We ran RPBE//PBE0-D3(BJ) on the gas-phase reaction Al(CH3CH(CH3)O)I2 → AlHI2 + CH3C(CH3)O (remark: not checked against measurements) and found that its heat of reaction, ΔH, at 298 K is 131.3 kJ/mol.
When the gas-phase conversion of TaCl$_{5}$ to Ta(HCOO)Cl$_{4}$ via protonolysis by HCOOH with release of HCl is calculated with ωB97M-V//ωB97X-D3(BJ) (remark: this method missed its lab check on transition metals' reaction enthalpies), the reaction enthalpy ΔH$_{r}$ (298 K) is -28.4 kJ/mol, the Gibbs free energy of the products relative to the reactants at 100 °C and 1 bar is -18.6 kJ/mol, the Gibbs free energy of the products relative to the reactants at 200 °C and 1 bar is -16.3 kJ/mol, the Gibbs free energy of the products relative to the reactants at 300 °C and 1 bar is -14.2 kJ/mol and the Gibbs free energy of the products relative to the reactants at 400 °C and 1 bar is -12.2 kJ/mol.
When MoO$_{2}$Br$_{2}$ + SiH$_{4}$ → MoO$_{2}$(SiH$_{3}$)Br + HBr (silylation, gas phase) is calculated with PBE0-D3(BJ)//ωB97X-D3(BJ) (remark: not checked against measurements; a species has a lower, rearranged form), the reaction enthalpy ΔH$_{r}$ (298 K) is 111.8 kJ/mol.
When the gas-phase reaction WOBr4 + H2 → W(O)HBr3 + HBr is calculated with PBE0-D3(BJ) (remark: not checked against measurements), the ΔrH(298 K) is 57.9 kJ/mol and the entropy of reaction at 298 K and 1 bar is 42 J/(mol K).